{"compound": "Mg2CdSnCl8", "space_group": "P2/m", "method": "r2SCAN+rVV10", "formation enthalpy [eV atom⁻¹]": -1.72}
{"compound": "Sr2LaZn2", "space_group": "P4/mbm", "method": "r2SCAN", "avg. Bader charge (Sr) [e]": 1.19, "avg. Bader charge (La) [e]": 0.36, "avg. Bader charge (Zn) [e]": -1.37}